Calculated properties

ωB97X-D3(BJ) gives the reactant complex of the gas-phase protolysis NiCl2 + CH3OH → Ni(CH3O)Cl + HCl (triplet) a Ni-Cl bond length (bond that breaks during the reaction) of 2.14 Å, a MBO(Ni–Cl) for the bond broken during the reaction of 0.96, a H-O bond length (bond that breaks during the reaction) of 0.97 Å, a MBO(H–O) for the bond broken during the reaction of 0.94, a Ni–O separation for the bond created by the reaction of 2.02 Å and a Mayer bond order for the nickel–oxygen bond established in the course of the reaction of 0.35. ωB97X-D3(BJ) gives the gas-phase protolysis Ni(tmeda)Cl2 + CH3OH → Ni(tmeda)(CH3O)Cl + HCl (tmeda: tetramethylethylenediamine) a r(Ni–Cl) of the reacting bond in the first reactant of 2.21 Å, a MBO of the reacting Ni–Cl bond in reactant 1 of 0.83, a Hirshfeld charge of Ni in the first reactant of 0.28 e, a R_H–O (reacting bond in reactant 2) of 0.96 Å and a MBO(H–O) for the reacting bond in the second reactant of 0.98. PBE0-D3(BJ) gives gaseous NiCl an interatomic distance between the central nickel atom and the chlorine atom of the ligand of 2.056 Å, a central Ni atomic charge from intrinsic atomic orbitals of 0.58 e and a q(Ni) of the central atom from Bader analysis of 0.56 e. ωB97X-D3(BJ) gives the gas-phase abstraction NiCl2 + CH3 → NiCl + CH3Cl a r(Ni–Cl) of the reacting bond in the first reactant of 2.07 Å, a MBO of the reacting Ni–Cl bond in reactant 1 of 1.15 and a Hirshfeld charge of Ni in the first reactant of 0.41 e. ωB97X-D3(BJ) gives gaseous NiCl2(SMe2) (name: dichloro(dimethyl sulfide)nickel) a r(Ni-Cl) (center to ligand) of 2.135 Å, a d(Ni–S) of 2.316 Å, a θ(Cl–Ni–Cl) of 155 ° and a θ(Cl–Ni–S) of 102 °. ωB97X-D3(BJ) predicts that the gas-phase NiCl2 + Al(CH3)3 ligand-exchange product complex before dissociation into Ni(CH3)Cl and Al(CH3)2Cl (triplet) has a Ni-Cl bond length (bond that breaks during the reaction) of 2.28 Å, a MBO(Ni–Cl) for the bond broken during the reaction of 0.57, an Al-C bond length (bond that breaks during the reaction) of 4.62 Å, a MBO(Al–C) for the bond broken during the reaction of 0.00, a Ni–C separation for the bond created by the reaction of 1.93 Å and a Mayer bond order for the nickel–carbon bond established in the course of the reaction of 1.07. ωB97X-D3(BJ) gives gaseous NiCl2(NH3)⁺ (doublet, cation of: amminedichloronickel) (remark: a ground state's spin is unsure) a r(Ni-Cl) (center to ligand) of 2.156 Å, a d(Ni–N) of 1.985 Å, a θ(Cl–Ni–Cl) of 75 ° and a θ(Cl–Ni–N) of 121 °. ωB97X-D3(BJ) predicts that the transition state of the gas-phase abstraction Ni(tmeda)Cl2 + CH3 → Ni(tmeda)Cl + CH3Cl (doublet path; tmeda: tetramethylethylenediamine) (remark: spin-contaminated) has a breaking nickel–chlorine bond distance of 2.25 Å, a Mayer bond order (MBO) of the Ni–Cl bond being broken of 0.54, a bond-forming C···Cl distance of 2.07 Å and a Mayer bond index for the forming C-Cl bond of 0.58.